Simulation summary

Formula, Space group, Method, Remark, Highest-frequency Γ mode without LO–TO splitting [cm⁻¹]
Pd3Se4, C2/m, PBEsol, without LO-TO splitting, 213
Ti2CoZn, #123, PET-OMat-S (machine-learned potential), without LO-TO splitting, 262
SrAgIn2Sn, I4mm, r²SCAN, without LO-TO splitting, 170
AgGaP2S6, #5, rVV10, without LO-TO splitting, 513